First-principles data

When an O atom (neighbours Ga at 1.93 Å (which has 5 O), In at 2.22 Å (5 O), In at 2.27 Å (4 O), In at 2.34 Å (6 O); 2.65 Å from the defect) at an O vacancy (charge +1; the missing O was bonded to 1 In and 3 Zn; nearest metals Zn at 2.0 Å, In at 2.1 Å, Zn at 2.2 Å, Zn at 2.5 Å and Zn at 3.4 Å) in amorphous InGaZnO4 is calculated with HSE06 on r²SCAN geometries (remark: not checked against measurements; a learned potential made the glass; it may ionize in a larger cell; this form is never the stable one in HSE06), the ¹⁷O isotropic hfcc is -95.0 MHz, the ¹⁷O hyperfine principal value (smallest in magnitude) is -85.0 MHz, the ¹⁷O hyperfine coupling Ayy (intermediate-magnitude principal value) is -85.0 MHz and the ¹⁷O hyperfine tensor eigenvalue of greatest magnitude is -115 MHz.